First-principles data

When Sb4Se3 (No. 166) ((0001) in-plane biaxial strain of -3%) is calculated with PET-OMAD-S+D3(BJ) (machine-learned potential), the strain energy is 6.882 meV/atom and the average in-plane stress (σxx + σyy)/2 (tensile > 0) is -1.502 GPa.